Relaxed structures from a DFT study of the reaction O-Mg(C5H5)* + O3 → O-Mg(C5H5O3)* (oxidant's insertion; following O-H* + MgCp2 → O-Mg(C5H5)* + CpH; the grafted Mg is bonded to one O and two OH of the surface) on hydroxylated MgO(111), with 13.1 bridging OH per nm²

They can include metastable forms and reference structures, such as a clean host or a free molecule. Learned potentials proposed many of the starting structures, and made any amorphous part.

A slab (C5H28Mg37O51), relaxed in r2SCAN+rVV10 with the first 36 atoms held:
121
Lattice="10.2758 0 0 -5.1379 8.8991 0 0 0 27.5" pbc="T T F"
H 0.854 1.482 6
H 5.992 1.482 6
H 3.423 2.966 6
H 8.561 2.966 6
H 0.854 4.449 6
H 5.992 4.449 6
H -1.714 5.932 6
H 3.423 5.932 6
H 0.854 7.415 6
H 5.992 7.415 6
H -1.715 8.898 6
H 3.424 8.898 6
O 0.855 1.48 6.954
O 5.993 1.48 6.954
O 3.424 2.963 6.954
O 8.562 2.963 6.954
O 0.855 4.446 6.954
O 5.993 4.446 6.954
O -1.714 5.929 6.954
O 3.424 5.929 6.954
O 0.855 7.412 6.954
O 5.993 7.412 6.954
O -1.714 8.896 6.954
O 3.424 8.896 6.954
Mg 2.567 1.48 8.017
Mg 7.705 1.48 8.017
Mg -0.002 2.963 8.017
Mg 5.136 2.963 8.017
Mg 2.567 4.446 8.017
Mg 7.705 4.446 8.017
Mg -0.002 5.93 8.017
Mg 5.136 5.93 8.017
Mg -2.57 7.413 8.017
Mg 2.567 7.413 8.017
Mg -0.002 8.896 8.017
Mg 5.136 8.896 8.017
O 6.849 0 9.234
O 4.28 1.48 9.234
O 9.418 1.481 9.239
O 1.708 2.961 9.234
O 6.849 2.963 9.235
O -0.857 4.446 9.237
O 4.277 4.446 9.234
O -3.424 5.931 9.233
O 1.711 5.928 9.234
O -0.857 7.412 9.237
O 4.281 7.414 9.233
O -3.427 8.895 9.237
Mg 0.849 1.469 10.447
Mg 6 1.48 10.443
Mg 3.423 2.964 10.436
Mg 8.56 2.958 10.448
Mg 0.856 4.449 10.436
Mg 5.997 4.451 10.442
Mg -1.719 5.936 10.445
Mg 3.427 5.938 10.447
Mg 0.858 7.419 10.446
Mg -1.719 8.893 10.447
Mg 5.984 7.415 10.465
Mg 3.431 8.89 10.466
O 5.145 5.927 11.642
O 2.563 7.419 11.643
O 5.136 0.002 11.654
O 2.57 1.478 11.658
O 7.708 1.485 11.67
O -0.004 2.971 11.671
O 5.133 2.97 11.653
O -2.568 4.447 11.653
O 2.548 4.421 11.663
O 0.009 5.924 11.663
O -2.567 7.414 11.67
O 5.137 8.898 11.673
Mg 4.301 1.497 12.826
Mg 1.694 2.941 12.828
Mg -0.855 4.468 12.826
Mg 4.305 4.486 12.846
Mg 6.851 0.004 12.892
Mg 9.419 1.459 12.909
Mg 6.869 2.974 12.889
Mg -3.424 5.93 12.895
Mg 1.735 5.969 12.861
Mg -0.861 7.434 12.89
Mg -3.447 8.884 12.899
Mg 4.235 7.333 12.969
O 3.423 0.066 13.947
O 0.871 1.499 13.947
O 5.985 1.506 13.931
O 6.007 4.437 13.937
O -1.685 5.926 13.925
O 0.841 7.427 13.923
O -1.652 3.002 13.954
O 3.377 2.989 14.036
O 3.374 5.843 13.975
O 5.998 7.404 13.956
O 3.415 8.894 13.956
O 0.943 4.423 14.138
H 3.299 2.294 14.698
H 0.282 4.135 14.777
H 0.883 1.5 14.903
H 5.947 1.493 14.884
H 8.445 2.971 14.892
H 5.814 4.451 14.874
H -1.683 5.826 14.874
H 0.955 7.284 14.861
H 5.899 7.299 14.9
H -1.711 8.819 14.891
H 3.4 8.775 14.904
Mg 2.711 4.568 15.19
H -1.063 7.362 16.469
O 2.237 3.066 16.639
O 4.088 4.278 16.759
C -0.447 6.581 16.894
H 1.551 7.59 17.07
H -1.906 4.912 17.173
C 0.947 6.706 17.209
O 3.431 3.212 17.251
C -0.896 5.284 17.268
C 0.176 4.627 17.828
C 1.341 5.529 17.792
H 2.309 5.311 18.215
H 0.186 3.635 18.251

A slab (C5H28Mg37O51), relaxed in r2SCAN+rVV10 with the first 36 atoms held:
121
Lattice="10.2758 0 0 -5.1379 8.8991 0 0 0 27.5" pbc="T T F"
H 0.854 1.482 6
H 5.992 1.482 6
H 3.423 2.966 6
H 8.561 2.966 6
H 0.854 4.449 6
H 5.992 4.449 6
H -1.714 5.932 6
H 3.423 5.932 6
H 0.854 7.415 6
H 5.992 7.415 6
H -1.715 8.898 6
H 3.424 8.898 6
O 0.855 1.48 6.954
O 5.993 1.48 6.954
O 3.424 2.963 6.954
O 8.562 2.963 6.954
O 0.855 4.446 6.954
O 5.993 4.446 6.954
O -1.714 5.929 6.954
O 3.424 5.929 6.954
O 0.855 7.412 6.954
O 5.993 7.412 6.954
O -1.714 8.896 6.954
O 3.424 8.896 6.954
Mg 2.567 1.48 8.017
Mg 7.705 1.48 8.017
Mg -0.002 2.963 8.017
Mg 5.136 2.963 8.017
Mg 2.567 4.446 8.017
Mg 7.705 4.446 8.017
Mg -0.002 5.93 8.017
Mg 5.136 5.93 8.017
Mg -2.57 7.413 8.017
Mg 2.567 7.413 8.017
Mg -0.002 8.896 8.017
Mg 5.136 8.896 8.017
O 1.713 0 9.241
O 4.28 1.481 9.24
O 9.417 1.479 9.237
O 1.708 2.958 9.23
O 6.848 2.963 9.238
O -0.862 4.446 9.238
O 4.281 4.445 9.232
O -3.421 5.931 9.231
O 1.71 5.93 9.23
O -0.858 7.415 9.237
O 4.281 7.414 9.232
O 1.711 8.896 9.236
Mg 5.999 1.47 10.445
Mg 3.41 2.95 10.422
Mg 6.011 4.452 10.422
Mg 3.412 5.95 10.427
Mg 0.849 1.478 10.458
Mg 8.566 2.959 10.453
Mg 0.848 4.452 10.45
Mg -1.71 5.935 10.453
Mg -4.285 7.422 10.456
Mg 0.856 7.408 10.462
Mg -1.715 8.891 10.457
Mg 3.428 8.893 10.465
O 2.56 4.422 11.622
O 5.162 5.923 11.625
O 5.136 0.002 11.663
O 2.574 1.489 11.686
O 7.702 1.484 11.662
O -0.003 2.964 11.657
O 5.131 2.975 11.668
O 7.69 4.447 11.677
O -0.001 5.931 11.659
O -2.571 7.415 11.668
O 2.568 7.411 11.656
O 5.138 8.896 11.672
Mg 4.255 4.486 12.686
Mg 4.294 1.484 12.868
Mg 9.416 1.482 12.895
Mg 1.705 2.986 12.874
Mg 6.844 2.954 12.872
Mg -0.854 4.457 12.878
Mg 1.772 5.929 12.947
Mg 6.837 5.944 12.876
Mg -0.857 7.409 12.891
Mg -3.441 8.896 12.907
Mg 1.715 8.888 12.894
Mg 4.249 7.359 12.951
O 5.987 1.488 13.929
O 8.534 2.989 13.947
O 0.844 4.442 13.934
O 3.483 5.824 13.941
O 3.423 0.039 13.956
O 8.563 0.004 13.953
O 0.877 1.512 13.96
O -1.747 5.922 13.954
O -4.277 7.411 13.95
O 0.846 7.414 13.953
O 3.463 3.016 14.093
O 5.944 4.436 14.119
H 3.161 2.373 14.743
H 6.684 4.418 14.736
H 0.737 1.507 14.905
H 6.01 1.495 14.883
H -1.584 2.969 14.892
H 0.848 4.464 14.89
H -1.558 5.9 14.893
H 0.94 7.339 14.901
H 5.958 7.335 14.902
H -1.674 8.768 14.895
H 3.405 8.789 14.9
Mg 4.185 4.648 15.231
O 3.393 3.912 17.002
O 5.082 5.351 16.983
C -1.217 3.238 17.236
C 0.12 3.573 17.222
C -1.957 4.45 17.249
C 0.231 5.043 17.21
C -1.03 5.56 17.221
H 1.17 5.579 17.222
H 8.643 2.243 17.285
H 0.972 2.908 17.255
H 7.241 4.547 17.303
H -1.309 6.603 17.255
O 4.229 4.655 17.762

A slab (C5H28Mg37O51), relaxed in r2SCAN+rVV10 with the first 36 atoms held:
121
Lattice="10.2758 0 0 -5.1379 8.8991 0 0 0 27.5" pbc="T T F"
H 0.854 1.482 6
H 5.992 1.482 6
H 3.423 2.966 6
H 8.561 2.966 6
H 0.854 4.449 6
H 5.992 4.449 6
H -1.714 5.932 6
H 3.423 5.932 6
H 0.854 7.415 6
H 5.992 7.415 6
H -1.714 8.898 6
H 3.424 8.898 6
O 0.855 1.48 6.954
O 5.993 1.48 6.954
O 3.424 2.963 6.954
O 8.562 2.963 6.954
O 0.855 4.446 6.954
O 5.993 4.446 6.954
O -1.714 5.929 6.954
O 3.424 5.929 6.954
O 0.855 7.412 6.954
O 5.993 7.412 6.954
O -1.714 8.896 6.954
O 3.424 8.896 6.954
Mg 2.567 1.48 8.016
Mg 7.705 1.48 8.016
Mg -0.002 2.963 8.016
Mg 5.136 2.963 8.016
Mg 2.567 4.446 8.016
Mg 7.705 4.446 8.016
Mg -0.002 5.93 8.016
Mg 5.136 5.93 8.016
Mg -2.57 7.413 8.016
Mg 2.567 7.413 8.016
Mg -0.002 8.896 8.016
Mg 5.136 8.896 8.016
O 6.85 0 9.232
O 4.281 1.481 9.23
O 9.418 1.483 9.238
O 1.708 2.965 9.236
O 6.849 2.963 9.236
O -0.857 4.445 9.238
O 4.276 4.447 9.237
O 1.711 5.926 9.239
O 6.849 5.929 9.231
O -0.856 7.41 9.232
O 4.28 7.413 9.232
O -3.427 8.897 9.233
Mg 0.847 1.473 10.446
Mg 5.999 1.479 10.447
Mg 3.427 2.962 10.435
Mg 0.852 4.444 10.442
Mg 6 4.448 10.444
Mg -1.719 5.935 10.444
Mg 3.428 5.939 10.448
Mg 0.853 7.422 10.443
Mg -1.715 8.893 10.441
Mg 8.56 2.956 10.454
Mg 5.985 7.413 10.456
Mg 3.427 8.893 10.465
O 2.574 1.492 11.641
O 5.143 5.928 11.648
O -2.569 7.411 11.648
O 2.558 7.419 11.642
O -0.005 8.898 11.644
O 7.707 1.484 11.672
O 0 2.966 11.682
O 5.131 2.969 11.658
O -2.567 4.447 11.657
O 2.556 4.424 11.684
O 0.004 5.92 11.664
O 5.134 8.896 11.662
Mg 4.288 1.485 12.837
Mg 1.716 2.918 12.847
Mg -0.863 4.467 12.838
Mg 4.322 4.466 12.85
Mg 1.707 5.974 12.84
Mg 6.841 0.007 12.897
Mg 9.427 1.455 12.923
Mg 6.869 2.963 12.898
Mg -3.419 5.936 12.892
Mg -0.873 7.441 12.898
Mg -3.44 8.885 12.862
Mg 4.244 7.353 12.953
O 3.413 0.043 13.905
O 0.876 1.483 13.947
O 5.981 1.503 13.931
O 6.013 4.443 13.934
O -1.686 5.925 13.93
O 3.36 5.853 13.939
O 0.839 7.413 13.919
O 5.997 7.409 13.939
O -1.648 2.995 13.967
O 3.41 8.886 13.952
O 3.392 3.029 14.106
O 0.935 4.388 14.125
H 0.287 3.955 14.693
H 3.23 0.113 14.846
H 3.666 2.452 14.848
H 1.098 1.386 14.875
H 5.811 1.427 14.872
H 8.384 2.915 14.888
H 5.894 4.478 14.882
H -1.714 5.967 14.883
H -4.248 7.448 14.893
H 0.872 7.371 14.872
H 3.407 8.822 14.905
Mg 2.668 4.597 15.167
O 4.404 1.745 16.376
O 2.456 0.694 16.588
H 4.597 6.565 16.809
H 1.988 7.2 16.85
C 3.794 5.874 17.019
C 2.391 6.211 17.018
O 3.659 0.904 17.08
C 3.915 4.529 17.342
C 1.663 5.056 17.332
H 4.824 3.959 17.44
H 0.592 4.986 17.444
C 2.597 4.005 17.547
H 2.356 2.996 17.844

A slab (C5H28Mg37O51), relaxed in r2SCAN+rVV10 with the first 36 atoms held:
121
Lattice="10.2758 0 0 -5.1379 8.8991 0 0 0 27.5" pbc="T T F"
H 0.854 1.482 6
H 5.992 1.482 6
H 3.423 2.966 6
H 8.561 2.966 6
H 0.854 4.449 6
H 5.992 4.449 6
H -1.714 5.932 6
H 3.423 5.932 6
H 0.854 7.415 6
H 5.992 7.415 6
H -1.715 8.898 6
H 3.424 8.898 6
O 0.855 1.48 6.954
O 5.993 1.48 6.954
O 3.424 2.963 6.954
O 8.562 2.963 6.954
O 0.855 4.446 6.954
O 5.993 4.446 6.954
O -1.714 5.929 6.954
O 3.424 5.929 6.954
O 0.855 7.412 6.954
O 5.993 7.412 6.954
O -1.714 8.896 6.954
O 3.424 8.896 6.954
Mg 2.567 1.48 8.017
Mg 7.705 1.48 8.017
Mg -0.002 2.963 8.017
Mg 5.136 2.963 8.017
Mg 2.567 4.446 8.017
Mg 7.705 4.446 8.017
Mg -0.002 5.93 8.017
Mg 5.136 5.93 8.017
Mg -2.57 7.413 8.017
Mg 2.567 7.413 8.017
Mg -0.002 8.896 8.017
Mg 5.136 8.896 8.017
O 4.279 1.481 9.237
O 9.418 1.481 9.236
O 1.71 2.96 9.236
O 6.847 2.964 9.235
O -0.856 4.446 9.234
O 4.277 4.445 9.237
O -3.425 5.932 9.232
O 1.713 5.927 9.236
O -0.857 7.413 9.235
O 4.28 7.413 9.232
O -3.425 8.897 9.238
O 1.711 8.898 9.232
Mg 0.849 1.469 10.448
Mg 5.999 1.48 10.442
Mg 3.421 2.964 10.442
Mg 8.56 2.959 10.445
Mg 0.856 4.448 10.439
Mg 5.997 4.453 10.443
Mg -1.716 5.935 10.444
Mg 3.428 5.937 10.449
Mg 0.857 7.418 10.445
Mg -1.718 8.893 10.447
Mg 5.984 7.414 10.463
Mg 3.431 8.889 10.462
O -2.566 4.451 11.647
O 5.147 5.927 11.641
O 2.563 7.42 11.645
O 5.135 0.003 11.653
O 2.573 1.481 11.674
O 7.704 1.484 11.661
O -0.002 2.966 11.661
O 5.126 2.97 11.666
O 2.55 4.417 11.673
O 0.007 5.931 11.658
O -2.565 7.415 11.668
O 5.136 8.894 11.665
Mg 4.302 1.49 12.832
Mg 1.678 2.941 12.843
Mg -0.852 4.459 12.831
Mg 6.853 0.006 12.889
Mg 9.412 1.459 12.897
Mg 6.867 2.97 12.883
Mg 4.306 4.488 12.851
Mg -3.416 5.931 12.891
Mg 1.737 5.975 12.859
Mg -0.86 7.433 12.885
Mg -3.444 8.879 12.895
Mg 4.241 7.338 12.972
O 0.864 1.484 13.932
O 5.977 1.504 13.928
O -1.678 2.992 13.925
O 6.006 4.437 13.927
O -1.678 5.929 13.937
O 0.839 7.43 13.933
O 3.42 0.071 13.961
O 3.391 5.846 13.974
O -4.271 7.401 13.955
O 3.415 8.896 13.954
O 3.343 2.995 14.127
O 0.912 4.452 14.072
H 3.291 2.217 14.694
H 0.306 4.475 14.829
H 0.82 1.419 14.883
H 5.989 1.484 14.883
H 8.497 3.025 14.874
H 5.935 4.493 14.877
H -1.671 5.868 14.891
H 5.907 7.337 14.903
H 0.935 7.381 14.882
H -1.669 8.738 14.887
H 3.399 8.82 14.907
Mg 2.651 4.602 15.163
H -0.357 2.347 16.153
H 1.976 2.081 16.691
C -0.064 2.896 17.058
C -0.376 4.358 17.074
H -1.383 4.752 17.084
C 1.983 4.263 17.218
C 1.481 2.836 17.321
C 0.767 5.061 17.281
H 0.784 6.136 17.441
H 2.772 4.525 17.924
O -0.643 2.228 18.199
O 0.454 1.42 18.694
O 1.535 2.374 18.674

A slab (C5H28Mg37O51), relaxed in r2SCAN+rVV10 with the first 36 atoms held:
121
Lattice="10.2758 0 0 -5.1379 8.8991 0 0 0 27.5" pbc="T T F"
H 0.854 1.482 6
H 5.992 1.482 6
H 3.423 2.966 6
H 8.561 2.966 6
H 0.854 4.449 6
H 5.992 4.449 6
H -1.714 5.932 6
H 3.423 5.932 6
H 0.854 7.415 6
H 5.992 7.415 6
H -1.715 8.898 6
H 3.424 8.898 6
O 0.855 1.48 6.954
O 5.993 1.48 6.954
O 3.424 2.963 6.954
O 8.562 2.963 6.954
O 0.855 4.446 6.954
O 5.993 4.446 6.954
O -1.714 5.929 6.954
O 3.424 5.929 6.954
O 0.855 7.412 6.954
O 5.993 7.412 6.954
O -1.714 8.896 6.954
O 3.424 8.896 6.954
Mg 2.567 1.48 8.017
Mg 7.705 1.48 8.017
Mg -0.002 2.963 8.017
Mg 5.136 2.963 8.017
Mg 2.567 4.446 8.017
Mg 7.705 4.446 8.017
Mg -0.002 5.93 8.017
Mg 5.136 5.93 8.017
Mg -2.57 7.413 8.017
Mg 2.567 7.413 8.017
Mg -0.002 8.896 8.017
Mg 5.136 8.896 8.017
O 6.849 -0.001 9.233
O 4.279 1.48 9.236
O 9.419 1.48 9.237
O 1.709 2.959 9.236
O 6.848 2.963 9.234
O -0.856 4.446 9.234
O 4.277 4.446 9.233
O -3.425 5.932 9.232
O 1.711 5.927 9.235
O -0.857 7.413 9.237
O 4.28 7.414 9.233
O -3.426 8.896 9.239
Mg 0.848 1.467 10.449
Mg 6 1.479 10.443
Mg 3.424 2.964 10.438
Mg 8.563 2.957 10.445
Mg 0.855 4.446 10.437
Mg 5.996 4.452 10.441
Mg -1.718 5.936 10.442
Mg 3.428 5.936 10.448
Mg 0.857 7.42 10.445
Mg 5.983 7.416 10.465
Mg -1.718 8.894 10.45
Mg 3.431 8.889 10.466
O -2.564 4.45 11.643
O 5.143 5.927 11.64
O 2.561 7.418 11.643
O 5.137 0.003 11.659
O 2.574 1.478 11.669
O 7.708 1.483 11.664
O -0.006 2.968 11.669
O 5.13 2.97 11.658
O 2.55 4.417 11.661
O 0.006 5.928 11.663
O -2.567 7.417 11.669
O 5.137 8.897 11.674
Mg 4.305 1.497 12.838
Mg 1.698 2.938 12.822
Mg -0.863 4.474 12.832
Mg 1.731 5.966 12.848
Mg 6.85 0.003 12.895
Mg 9.415 1.459 12.908
Mg 6.874 2.974 12.87
Mg 4.307 4.482 12.863
Mg -3.425 5.933 12.88
Mg -0.862 7.437 12.891
Mg -3.448 8.883 12.909
Mg 4.23 7.328 12.973
O 0.867 1.503 13.949
O 5.989 1.51 13.927
O 6.018 4.436 13.917
O -1.695 5.938 13.93
O 0.84 7.417 13.932
O 3.422 0.07 13.958
O -1.651 3 13.958
O 3.365 5.832 13.969
O 5.993 7.398 13.957
O 3.414 8.892 13.958
O 3.366 3.004 14.092
O 0.898 4.401 14.101
H 3.332 2.276 14.722
H 0.287 3.934 14.683
H 0.856 1.481 14.905
H 6.029 1.574 14.88
H 8.345 2.956 14.874
H 5.962 4.504 14.87
H -1.737 5.853 14.88
H 0.96 7.324 14.875
H 5.902 7.286 14.901
H -1.653 8.764 14.889
H 3.391 8.784 14.906
Mg 2.617 4.596 15.178
O 2.11 3.254 16.731
O 2.289 5.44 17.056
H 7.016 1.463 17.165
C 6.847 2.53 17.164
H 4.597 2.68 17.212
C 5.559 3.176 17.193
H -1.405 3.376 17.243
C 7.798 3.509 17.203
C 5.752 4.59 17.233
C 7.107 4.813 17.243
H 4.966 5.329 17.286
H -2.671 5.772 17.309
O 1.979 4.261 17.626

A slab (C5H28Mg37O51), relaxed in r2SCAN+rVV10 with the first 36 atoms held:
121
Lattice="10.2758 0 0 -5.1379 8.8991 0 0 0 27.5" pbc="T T F"
H 0.854 1.482 6
H 5.992 1.482 6
H 3.423 2.966 6
H 8.561 2.966 6
H 0.854 4.449 6
H 5.992 4.449 6
H -1.714 5.932 6
H 3.423 5.932 6
H 0.854 7.415 6
H 5.992 7.415 6
H -1.715 8.898 6
H 3.424 8.898 6
O 0.855 1.48 6.954
O 5.993 1.48 6.954
O 3.424 2.963 6.954
O 8.562 2.963 6.954
O 0.855 4.446 6.954
O 5.993 4.446 6.954
O -1.714 5.929 6.954
O 3.424 5.929 6.954
O 0.855 7.412 6.954
O 5.993 7.412 6.954
O -1.714 8.896 6.954
O 3.424 8.896 6.954
Mg 2.567 1.48 8.017
Mg 7.705 1.48 8.017
Mg -0.002 2.963 8.017
Mg 5.136 2.963 8.017
Mg 2.567 4.446 8.017
Mg 7.705 4.446 8.017
Mg -0.002 5.93 8.017
Mg 5.136 5.93 8.017
Mg -2.57 7.413 8.017
Mg 2.567 7.413 8.017
Mg -0.002 8.896 8.017
Mg 5.136 8.896 8.017
O 6.849 0 9.234
O 4.279 1.48 9.236
O 9.418 1.481 9.239
O 1.709 2.959 9.236
O 6.849 2.962 9.234
O -0.856 4.446 9.234
O 4.277 4.446 9.233
O -3.425 5.932 9.231
O 1.711 5.928 9.235
O -0.857 7.413 9.237
O 4.28 7.415 9.233
O -3.427 8.897 9.238
Mg 6 1.479 10.443
Mg 3.424 2.964 10.437
Mg 8.562 2.958 10.445
Mg 0.855 4.446 10.437
Mg 5.996 4.451 10.44
Mg -1.718 5.937 10.441
Mg 3.428 5.937 10.447
Mg 0.857 7.42 10.446
Mg 0.847 1.468 10.45
Mg 5.983 7.417 10.464
Mg -1.718 8.893 10.45
Mg 3.431 8.89 10.467
O -2.566 4.449 11.639
O 5.144 5.927 11.638
O 2.561 7.419 11.644
O 5.137 0.003 11.658
O 2.574 1.479 11.669
O 7.708 1.484 11.669
O -0.007 2.968 11.67
O 5.13 2.968 11.656
O 2.551 4.418 11.662
O 0.006 5.928 11.662
O -2.566 7.418 11.667
O 5.137 8.897 11.676
Mg 4.303 1.496 12.835
Mg 1.699 2.938 12.825
Mg -0.862 4.479 12.826
Mg 6.85 0.002 12.897
Mg 9.415 1.46 12.915
Mg 6.874 2.974 12.87
Mg 4.308 4.483 12.856
Mg -3.423 5.933 12.878
Mg 1.732 5.968 12.85
Mg -0.863 7.434 12.895
Mg -3.446 8.883 12.909
Mg 4.234 7.33 12.972
O 0.868 1.503 13.949
O 5.989 1.512 13.931
O 6.02 4.437 13.913
O -1.694 5.936 13.928
O 0.841 7.42 13.933
O 3.424 0.071 13.959
O -1.65 3.008 13.958
O 3.372 5.833 13.968
O 5.995 7.399 13.955
O 3.414 8.891 13.958
O 3.369 3.006 14.09
O 0.907 4.404 14.098
H 3.343 2.284 14.727
H 0.284 3.965 14.689
H 0.86 1.487 14.905
H 5.973 1.526 14.886
H 8.357 3.056 14.875
H 5.903 4.44 14.862
H -1.81 5.816 14.87
H 0.938 7.306 14.877
H 5.918 7.265 14.898
H -1.656 8.753 14.888
H 3.388 8.772 14.905
Mg 2.624 4.601 15.18
O 2.172 3.292 16.761
O 2.187 5.496 17.015
C -2.402 4.581 17.129
H -1.322 4.594 17.139
C -3.238 5.658 17.15
H 7.415 2.38 17.188
H 4.824 3.127 17.239
C 7.046 3.398 17.158
C 5.678 3.787 17.188
C 5.646 5.164 17.19
H 4.761 5.784 17.236
H -2.952 6.7 17.168
O 1.941 4.316 17.616

A slab (C5H28Mg37O51), relaxed in r2SCAN+rVV10 with the first 36 atoms held:
121
Lattice="10.2758 0 0 -5.1379 8.8991 0 0 0 27.5" pbc="T T F"
H 0.854 1.482 6
H 5.992 1.482 6
H 3.423 2.966 6
H 8.561 2.966 6
H 0.854 4.449 6
H 5.992 4.449 6
H -1.714 5.932 6
H 3.423 5.932 6
H 0.854 7.415 6
H 5.992 7.415 6
H -1.714 8.898 6
H 3.424 8.898 6
O 0.855 1.48 6.954
O 5.993 1.48 6.954
O 3.424 2.963 6.954
O 8.562 2.963 6.954
O 0.855 4.446 6.954
O 5.993 4.446 6.954
O -1.714 5.929 6.954
O 3.424 5.929 6.954
O 0.855 7.412 6.954
O 5.993 7.412 6.954
O -1.714 8.896 6.954
O 3.424 8.896 6.954
Mg 2.567 1.48 8.016
Mg 7.705 1.48 8.016
Mg -0.002 2.963 8.016
Mg 5.136 2.963 8.016
Mg 2.567 4.446 8.016
Mg 7.705 4.446 8.016
Mg -0.002 5.93 8.016
Mg 5.136 5.93 8.016
Mg -2.57 7.413 8.016
Mg 2.567 7.413 8.016
Mg -0.002 8.896 8.016
Mg 5.136 8.896 8.016
O 4.281 1.481 9.235
O 9.417 1.482 9.234
O 1.71 2.963 9.234
O 6.848 2.964 9.236
O -0.858 4.448 9.234
O 4.277 4.445 9.237
O 1.711 5.927 9.238
O 6.851 5.929 9.233
O -0.856 7.412 9.235
O 4.279 7.412 9.23
O -3.426 8.897 9.233
O 1.71 8.898 9.234
Mg 0.848 1.47 10.441
Mg 6 1.48 10.449
Mg 3.426 2.96 10.436
Mg 8.559 2.958 10.447
Mg 0.851 4.447 10.436
Mg 6.001 4.449 10.445
Mg -1.718 5.936 10.447
Mg 3.429 5.94 10.448
Mg 0.853 7.421 10.447
Mg -1.718 8.891 10.447
Mg 5.985 7.414 10.46
Mg 3.428 8.89 10.462
O 5.144 5.927 11.642
O 2.561 7.419 11.646
O 5.131 0.001 11.66
O 2.573 1.483 11.654
O 7.704 1.484 11.665
O -0.003 2.972 11.654
O 5.13 2.966 11.665
O -2.565 4.444 11.658
O 2.553 4.423 11.675
O 0.004 5.926 11.666
O -2.564 7.414 11.658
O 5.134 8.895 11.653
Mg 4.292 1.486 12.839
Mg 1.689 2.928 12.829
Mg -0.86 4.462 12.838
Mg 4.32 4.469 12.843
Mg 1.713 5.974 12.846
Mg 6.852 0.005 12.896
Mg 9.424 1.456 12.887
Mg 6.877 2.968 12.908
Mg -3.419 5.936 12.891
Mg -0.869 7.44 12.907
Mg -3.45 8.885 12.886
Mg 4.246 7.346 12.97
O 0.867 1.492 13.922
O 5.976 1.502 13.934
O 6.006 4.44 13.929
O 3.37 5.83 13.943
O -1.684 5.926 13.936
O 0.845 7.42 13.929
O 5.998 7.396 13.941
O 3.413 0.061 13.958
O -1.649 2.986 13.956
O 3.416 8.896 13.951
O 3.356 3.003 14.089
O 0.928 4.412 14.093
H 3.358 2.283 14.729
H 0.292 4.095 14.743
H 5.958 1.449 14.887
H 0.793 1.494 14.881
H 8.556 2.81 14.894
H 5.897 4.535 14.873
H -1.759 5.918 14.888
H 0.935 7.359 14.878
H -4.245 7.472 14.898
H -1.904 8.823 14.889
H 3.46 8.866 14.906
Mg 2.656 4.588 15.173
O -3.833 8.556 16.579
O -0.047 1.406 16.682
O 0.103 0.112 16.807
H 2.467 2.295 17.273
C 2.59 3.369 17.281
H 4.792 3.667 17.271
H 0.463 4.052 17.343
C 3.798 4.09 17.27
C 1.511 4.313 17.305
C 3.484 5.471 17.291
C 2.058 5.599 17.307
H 4.191 6.288 17.291
H 1.513 6.531 17.357

A slab (C5H28Mg37O48), relaxed in r2SCAN+rVV10 with the first 36 atoms held:
118
Lattice="10.2758 0 0 -5.1379 8.8991 0 0 0 27.5" pbc="T T F"
H 0.854 1.482 6
H 5.992 1.482 6
H 3.423 2.966 6
H 8.561 2.966 6
H 0.854 4.449 6
H 5.992 4.449 6
H -1.714 5.932 6
H 3.423 5.932 6
H 0.854 7.415 6
H 5.992 7.415 6
H -1.714 8.898 6
H 3.424 8.898 6
O 0.855 1.48 6.954
O 5.993 1.48 6.954
O 3.424 2.963 6.954
O 8.562 2.963 6.954
O 0.855 4.446 6.954
O 5.993 4.446 6.954
O -1.714 5.929 6.954
O 3.424 5.929 6.954
O 0.855 7.412 6.954
O 5.993 7.412 6.954
O -1.714 8.896 6.954
O 3.424 8.896 6.954
Mg 2.567 1.48 8.016
Mg 7.705 1.48 8.016
Mg -0.002 2.963 8.016
Mg 5.136 2.963 8.016
Mg 2.567 4.446 8.016
Mg 7.705 4.446 8.016
Mg -0.002 5.93 8.016
Mg 5.136 5.93 8.016
Mg -2.57 7.413 8.016
Mg 2.567 7.413 8.016
Mg -0.002 8.896 8.016
Mg 5.136 8.896 8.016
O 6.848 0.001 9.232
O 4.279 1.481 9.235
O 9.418 1.481 9.237
O 1.708 2.959 9.234
O 6.849 2.964 9.236
O -0.857 4.446 9.236
O 4.278 4.445 9.233
O -3.424 5.931 9.232
O 1.711 5.927 9.233
O -0.857 7.413 9.236
O 4.28 7.414 9.231
O -3.426 8.896 9.237
Mg 0.849 1.469 10.448
Mg 5.999 1.481 10.444
Mg 3.422 2.965 10.438
Mg 8.561 2.958 10.448
Mg 0.856 4.446 10.438
Mg 5.997 4.451 10.443
Mg -1.717 5.935 10.444
Mg 3.427 5.936 10.445
Mg 0.856 7.419 10.443
Mg -1.719 8.893 10.448
Mg 5.984 7.415 10.462
Mg 3.43 8.89 10.462
O 5.147 5.928 11.636
O 2.56 7.421 11.636
O 5.135 0.003 11.655
O 2.571 1.479 11.666
O 7.706 1.485 11.668
O -0.005 2.966 11.666
O 5.131 2.969 11.661
O -2.565 4.448 11.655
O 2.55 4.418 11.66
O 0.005 5.928 11.662
O -2.567 7.416 11.668
O 5.136 8.896 11.67
Mg 4.293 1.497 12.835
Mg 1.696 2.938 12.836
Mg -0.851 4.466 12.835
Mg 6.849 0.004 12.885
Mg 9.416 1.458 12.903
Mg 6.868 2.974 12.888
Mg 4.302 4.49 12.852
Mg -3.421 5.933 12.885
Mg 1.738 5.971 12.853
Mg -0.859 7.435 12.888
Mg -3.445 8.884 12.904
Mg 4.236 7.337 12.958
O 0.863 1.495 13.943
O 5.978 1.508 13.933
O 6.012 4.443 13.932
O -1.683 5.931 13.934
O 0.842 7.429 13.932
O 3.424 0.061 13.952
O -1.659 2.995 13.951
O 3.379 5.852 13.958
O 5.998 7.401 13.954
O 3.411 8.895 13.954
O 3.368 3.02 14.071
O 0.933 4.429 14.072
H 3.435 2.363 14.769
H 0.327 4.168 14.772
H 5.983 1.448 14.886
H 0.862 1.499 14.898
H 8.443 2.933 14.888
H 5.845 4.501 14.871
H -1.739 5.908 14.887
H 0.98 7.312 14.87
H 5.876 7.305 14.896
H 3.39 8.742 14.896
H -1.676 8.778 14.889
Mg 2.672 4.626 15.205
H 2.304 2.099 17.119
C 2.416 3.173 17.185
H 0.308 3.891 17.204
C 1.366 4.116 17.228
H 4.627 3.434 17.327
C 3.641 3.876 17.299
C 3.344 5.254 17.413
C 1.938 5.405 17.363
H 4.063 6.052 17.522
H 1.395 6.335 17.459
